First-principles data

According to PBEsol+SOC, ZrIrSi (#62) has a Δ_SC of 0.34 meV, a relative spread of SC gap values of 28 %, a London magnetic penetration depth of 91 nm, a coherence length in the superconducting state of 110 nm, an electronic specific heat coefficient γ including electron-phonon enhancement of 6.5 mJ/(K² mol of formula units) and a N(E_F) for both spins of 0.59 per eV per atom.